Relaxed structures from a DFT study of the aqueous cleavage of the Si-N bond of SiF3-NHSiH3 (a cluster model of silicon nitride) by OH⁻; 1 further explicit water

They can include metastable forms and fragments. Learned potentials proposed many of the starting structures.

The reactants' complex (3 F, 7 H, 1 N, 2 O and 2 Si atoms, charge -1, singlet), relaxed in B3LYP-D4 in a continuum of water:
15
pbc="F F F"
F 0.244 0.267 3.057
Si 0.911 0.196 1.586
F 2.242 -0.677 1.872
F 1.513 1.68 1.4
N -0.032 -0.272 0.357
Si -1.075 -1.574 0.073
O -1.305 2.005 -0.726
O 1.452 0.11 -2.02
H -0.848 1.211 -0.339
H -0.388 -2.902 0.021
H -2.158 -1.718 1.094
H -1.757 -1.409 -1.242
H -0.846 2.161 -1.565
H 1.116 0.942 -2.385
H 0.929 -0.02 -1.184

The products' complex (3 F, 7 H, 1 N, 2 O and 2 Si atoms, charge -1, singlet), relaxed in B3LYP-D4 in a continuum of water:
15
pbc="F F F"
F 1.266 0.677 -0.2
Si 1.826 -0.799 0.455
F 2.468 -2.276 1.062
F 2.52 -1.147 -1.005
N -2.01 0.133 0.063
Si -1.788 1.265 -1.245
O 2.725 0.076 1.568
O 0.29 -1.352 0.741
H -2.327 0.541 0.945
H -3.069 1.744 -1.837
H -1.021 0.602 -2.325
H -1.06 2.44 -0.718
H -2.613 -0.668 -0.143
H -0.452 -0.746 0.482
H 3.244 -0.49 2.157

An intermediate (3 F, 7 H, 1 N, 2 O and 2 Si atoms, charge -1, singlet), relaxed in B3LYP-D4 in a continuum of water:
15
pbc="F F F"
F -1.756 1.015 0.9
Si -0.097 1.044 0.511
F 1.589 1.136 0.117
F 0.129 2.266 1.599
N 0.114 -0.6 0.988
Si 1.566 -1.532 0.94
O -0.501 1.544 -1.047
O -2.475 0.189 -2.419
H -0.719 -1.083 1.32
H 2.136 -1.673 -0.426
H 2.643 -1.003 1.818
H 1.222 -2.897 1.426
H 0.269 1.674 -1.62
H -2.347 -0.744 -2.19
H -1.773 0.665 -1.917
